{"formula": "clean (0001) surface of ruthenium", "case": "surface Ru atom (bonded to 9 Ru, and to Xe of the adsorbate; level with the adsorbate-free surface's top heavy atom) beside reacted XeF2 (split into Xe (on Ru) and 2 × F (on Ru)), adsorbate coverage of 0.99 per nm²", "xc": "PBEsol ΔSCF on r2SCAN+rVV10 geometries", "remark": "its lab check passed, but had no case like this; other products may be lower", "Ru 3d5/2 BE (vs. EF, one-point calibration to experiment) [eV]": 279.67, "Ru 3d5/2 binding energy shift relative to the substrate peak [eV]": -0.33}